Computed values

| Crystal | Space group | Functional | Magnetic moment [μB per atom] |
|---|---|---|---|
| Cs3PS3 | R3m | r2SCAN+rVV10 | 0.00 |
| SrNi2O5 | P-1 | r2SCAN+U | 0.00 |
| Ba3LaCu3NiO8 | C2/c | r²SCAN | 0.00 |
| cobalt orthoborate (Co3(BO3)2) | I-43m | r2SCAN+U | 0.00 |
| PbLuCuSe3 | Cmcm | r2SCAN+rVV10 | 0.00 |
| MnTaO3F | P41 | r2SCAN+U | 0.00 |
| CsCu2F7 | P4/mmm | r²SCAN | 0.00 |
| ZrPdSn | F-43m | r2SCAN+rVV10 | 0.00 |